Calculated properties

BaPtBiAs (Cmcm); r2SCAN+rVV10; net magnetic moment μ: 0.00 Bohr magnetons per atom
B2O3 (Cmcm); r2SCAN; E_f: -2.51 eV per atom; vs experiment: B2O3 (phase not stated): formation enthalpy = -302 kcal/mol (298 K, crystalline)
MgPd6PbB (F-43m); r2SCAN; atomic volume: 15.3 A^3/atom
LiAl(CN2)2 (C2/m); LDA; ρ: 2.55 g/cc
LiMn2CuAs2 (P4_2/nmc); r2SCAN; E_f: -0.46 eV per atom
Ni2Si5P7 (Imm2); a learned potential, quasi-harmonic to first order, on a structure that the potential relaxed and DFT didn't; average linear thermal expansion coefficient at 300 K (machine-learning potential): 3.7 ppm/K; average coefficient of linear thermal expansion between 300 and 1000 K from a machine-learned interatomic potential: 4.9 ppm/K; Grüneisen parameter γ at 300 K (MLIP): 0.64; αV KT (300 K, ML potential): 1.26 MPa/K; αa(300 K) from a machine-learned interatomic potential: 1.7 ppm/K; αb (300 K, MLIP): 4.1 ppm/K
RuPtP (F-43m); r2SCAN; room-temperature resistivity: 4.8 μΩ cm
KAuCd4As2 (R-3m), wavelength: 633, thickness: 10; r2SCAN, for the best-conducting or the mean polarisation; ħω_p of the lowest plasmon (most conductive polarisation or polarisation average): 9.01 eV; threshold energy for interband transitions to give ε″ = 1 (most conductive or averaged polarisation): 0.50 eV